Calculated properties

[DFT (LDA)] AgCl, (001)-cut slab, approximately 8 Å thick, with Na on the outermost Ag sites: ionization potential = 4.51 eV
[MGGAC] MgN2Sn, (100)-cut slab, ~9 Å slab cut parallel to the {10-10} planes of the hexagonal parent structure: ionization potential = 5.01 eV
[hybrid DFT (HSE06)] NaO3Cl (P213), (001) surface, 9.9 Å film: ionization potential = 7.72 eV
[MS1] AuPSr (11-20) surface (P-6m2), 8.5 Å thick layer: ionization potential = 3.32 eV
[MS1] AsCuO2 (P-1), 2D sheet, 3 monolayers: ionization potential = 4.48 eV
[DFT-PBEsol] thortveitite-type Ge2O7Sc2 (1 1 0) surface, 5.1 Å thick layer: ionization potential = 7.18 eV
[r²SCAN+D3(BJ)] CoC4N2H8O4 (C2/m), 2D sheet, 2 monolayers: ionization potential = 5.01 eV
[HSE12s] CdHg4SSe4 (0 1 0) surface (Imm2), 6.5 Å thick layer: ionization potential = 5.83 eV
[r²SCAN+rVV10+SOC] WTi2SiC4 (P3m1), (11-20) surface, 4.8 Å film: ionization potential = 4.19 eV
[hybrid DFT (HSE06)] Cu2Se3Si (1 0 0) surface (Cmc2_1), 17.2 Å thick layer: ionization potential = 5.50 eV
[r²SCAN+rVV10] GaIn2N5Sc2 (0 1 0) surface (Immm), 4.6 Å thick layer: ionization potential = 4.34 eV
[MS0] BrInS2Sn (P2_1/m), 2D sheet, 1-layer-thick film: ionization potential = 6.37 eV
[WC] Cl6CsV (0 1 0) surface (C2/m), 6.9 Å thick layer: ionization potential = 6.82 eV
[r²SCAN+D3(BJ)] KSnFI2 (P21/m), sheet, 2 layers: ionization potential = 5.75 eV
[HSE06+D3] SiSbSe3 (R-3), sheet, 2 layers: ionization potential = 5.60 eV
[EV93] Hf3S4Se4Ti, tellurium atom occupying a sulfur lattice site (site 4 of 4) in a sheet, 1 in every 12 substituted: ionization potential = 5.42 eV
[HSE12s] Cl6CrNaTl2 (10-10) surface (P-3m1), 11.9 Å thick layer: ionization potential = 7.58 eV
[MGGAC] LiScPdSn (F-43m), (110) surface, 4.6 Å film: ionization potential = 2.97 eV
[hybrid DFT (HSE06)] BaHOBr (Pnma), (010) surface, 8.6 Å film: ionization potential = 7.14 eV
[DFT-PBEsol] Ba5S6Sn (0 1 0) surface (C2/m), 6.6 Å thick layer: ionization potential = 2.83 eV
[PBEsol+SOC] Br6Rb2Zr, (111)-cut slab, ~12 Å thick, indexed on the ordered crystal's axes, outermost Rb replaced by Tl: ionization potential = 6.75 eV
[DFT (r2SCAN)] Cd2SeTe2Zn (1 0 0) surface (Cmc2_1), 13.2 Å thick layer: ionization potential = 5.67 eV
[rVV10] CaPS3 (R-3), 2D sheet, 4 monolayers: ionization potential = 6.87 eV
[DFT (r2SCAN)] CsFI (1 1 0) surface (I4/mmm), 6.2 Å thick layer: ionization potential = 5.48 eV